{"formula": "hexagonal HfRhSi", "sg": "P-62m", "xc": "r²SCAN", "average DOS within approximately ±0.4 eV of the Fermi level [states/eV per atom]": 0.490}
{"formula": "YAuGe", "sg": "Cmc21", "case": "Zr substituting for Y, 1 in 8", "xc": "GGA-PBE", "average DOS within approximately ±0.4 eV of the Fermi level [states/eV per atom]": 0.292}
{"formula": "germanium-IV", "xc": "LAK", "average DOS within approximately ±0.4 eV of the Fermi level [states/eV per atom]": 0.144}
{"formula": "hexagonal TaWS4", "sg": "P-6m2", "case": "neutral V_W, 24-atom supercell", "xc": "SCAN", "average DOS within approximately ±0.4 eV of the Fermi level [states/eV per atom]": 0.599}
{"formula": "rhombohedral Ta2NbC2", "sg": "R-3m", "case": "Hf_Ta, 1 out of 14", "xc": "GGA-PBE", "average DOS within approximately ±0.4 eV of the Fermi level [states/eV per atom]": 0.318}
{"formula": "cubic antimony", "sg": "Fm-3m", "xc": "GGA-PBE", "average DOS within approximately ±0.4 eV of the Fermi level [states/eV per atom]": 0.740}
{"formula": "hexagonal TaInSe2", "sg": "P-6m2", "xc": "GGA-PBEsol", "average DOS within approximately ±0.4 eV of the Fermi level [states/eV per atom]": 0.417}
{"formula": "orthorhombic HfZr3CN3", "sg": "Pmmm", "case": "neutral N_C, 32-atom supercell", "xc": "r²SCAN", "average DOS within approximately ±0.4 eV of the Fermi level [states/eV per atom]": 0.293}
{"formula": "FeB-type titanium monosilicide", "sg": "Pnma", "case": "Hf_Ti, dopant: Hf, 12.5%", "xc": "GGA-PBEsol", "average DOS within approximately ±0.4 eV of the Fermi level [states/eV per atom]": 0.391}
{"formula": "ZrTiTe2Se2", "case": "two-dimensional crystal", "xc": "LDA", "average DOS within approximately ±0.4 eV of the Fermi level [states/eV per atom]": 0.356}
{"formula": "Co3NiSi8", "sg": "Pmmm", "case": "Zn substituting for Co (site 2 of 2), 1 in 6", "xc": "GGA-PBE", "average DOS within approximately ±0.4 eV of the Fermi level [states/eV per atom]": 0.183}
{"formula": "niobium disulfide", "case": "two-dimensional crystal", "xc": "PW91", "average DOS within approximately ±0.4 eV of the Fermi level [states/eV per atom]": 0.507}